DFT results

Q: What does rev-vdW-DF2 give for the surface reaction CHC(C)OH_ads → CHC(C)O_ads + H_ads on single-crystal Cu(111) (remark: not checked against measurements)?
A: The ΔE of reaction with adsorbates at infinite separation is 0.75 eV.

Q: What does RPBE//rev-vdW-DF2 give for dissociation of adsorbed cyclo[CH(CH$_{2}$CH$_{3}$)CH$_{2}$CH$_{2}$CH$_{2}$CH$_{2}$CH$_{2}$] into cyclo[C(CH$_{2}$CH$_{3}$)CH$_{2}$CH$_{2}$CH$_{2}$CH$_{2}$CH$_{2}$]* and H* on Ru(10$\bar{1}$1) (remark: not checked against measurements)?
A: The ΔE of reaction with adsorbates at infinite separation is 0.47 eV.

Task: estimate the r2SCAN+rVV10//rev-vdW-DF2 result for the reaction SiH2N(CH3)2* → SiHN(CH3)2* + H* on Si-terminated TiSi(210) (axes b < c < a) (remark: not checked against measurements).
Answer: ΔE of reaction with adsorbates at infinite separation 0.16 eV

Q: What does r2SCAN+rVV10//rev-vdW-DF2 give for the reaction of adsorbed TaI$_{5}$ with adsorbed Al to form adsorbed TaI$_{4}$ and adsorbed AlI on the Al-terminated (110) facet of Al$_{3}$Ta (remark: this method puts whole depositions too far uphill; the surface itself rearranges)?
A: The ΔE of reaction with adsorbates at infinite separation is -0.89 eV.

Q: What does rev-vdW-DF2//r2SCAN+rVV10 give for the reaction MoO2Cl2 → MoOCl2* + O* at a full inhibitor layer of methanesulfonic acid (bound by MeSO3H → CH3SO3* + ½ H2; 5.9 per nm²) on Mo(110) (clean surface) (1.54 nm² cell) (remark: not checked against measurements; includes a rearrangement of the surface; the inhibitors move aside, over an unknown barrier)?
A: The reaction energy to the adsorbed products, relative to the separated reactants is -0.53 eV.

Task: estimate the r2SCAN+rVV10//rev-vdW-DF2 result for the elementary step CH$_{3}$CH$_{2}$OH* → CH$_{3}$CH$_{2}$O* + H* on Cl-covered Rh(111) with 6.0 preadsorbed Cl atoms per nm² (1.01 nm² cell) (remark: not checked against measurements; the slab's lower magnetic state isn't used).
Answer: ΔE of reaction with adsorbates at infinite separation 0.39 eV

Task: estimate the optB88-vdW//r2SCAN+rVV10 result for the reaction O-H* + Ru(dmbd)(CO)3 → O-Ru(CO)3(dmbd·H)* (Ru(dmbd)(CO)3 = tricarbonyl(2,3-dimethylbutadiene)ruthenium) on amorphous SiO$_{2}$ with a methylated surface, used as a model of SiOCH, having 2.8 Si-CH$_{3}$ and 1.4 OH per square nanometer (1.45 nm² cell) (remark: not checked against measurements; one patch of a glass that a learned potential made; the slab may have a lower form).
Answer: reaction energy to the adsorbed products, relative to the separated reactants -0.91 eV

Q: What does rev-vdW-DF2//r2SCAN+rVV10 give for the reaction Ru(PhEt)(Et-chd) → Ru(PhEt)* + Et-chd (Ru(PhEt)(Et-chd) = (1-ethyl-1,4-cyclohexadiene)(ethylbenzene)ruthenium) on amorphous WO3 with 4.1 OH per nm² (a model of tungsten's native oxide) (1.46 nm² cell) (remark: not checked against measurements; its electronic state is in doubt; may be too low, as electrons probably enter the slab's coarsely sampled conduction band; one patch of a glass that a learned potential made)?
A: The reaction energy from the separated reactants to the separated products is 0.08 eV.